r2SCAN meta-GGA predicts that the C_Si–H_i complex in α-quartz O2Si (C1 geometry, q = -1) has a d(C–H) at the defect of 1.091 Å and a net μ_spin of 0 μB.